{"compound": "(11-20)-oriented Nb4AuSiC2 surface", "space_group": "P-6m2, hexagonal", "system": "7.9 Å film", "method": "HSEsol", "E_vac − EF [eV]": 4.0}
{"compound": "(100)-oriented Ag4Al5 surface", "space_group": "P-1, triclinic", "system": "12.1 Å film", "method": "r²SCAN", "E_vac − EF [eV]": 4.2}
{"compound": "PtTa2Se6", "system": "tungsten-on-tantalum substitution (W_Ta) in a sheet, 1 in 6", "method": "HSE", "remark": "doubtful", "E_vac − EF [eV]": 5.1}
{"compound": "(110)-oriented CaPtPdIn surface", "space_group": "F-43m, cubic", "system": "9.4 Å film", "method": "rev-vdW-DF2", "remark": "doubtful", "E_vac − EF [eV]": 3.3}
{"compound": "(10-10)-oriented CrRh5 surface", "space_group": "P-62m, hexagonal", "system": "8.0 Å film", "method": "HSE", "E_vac − EF [eV]": 4.3}
{"compound": "(100)-oriented WRuNi2 surface", "space_group": "I4/mmm, tetragonal", "system": "3.6 Å film", "method": "r²SCAN", "E_vac − EF [eV]": 4.7}
{"compound": "Ba4TeI4", "space_group": "C2/m", "system": "(010) surface, 7.3 Å film", "method": "WC", "E_vac − EF [eV]": 1.5}
{"compound": "(110)-oriented Ca2HgSn surface", "space_group": "Fm-3m, cubic", "system": "8.0 Å film", "method": "HSE", "E_vac − EF [eV]": 3.4}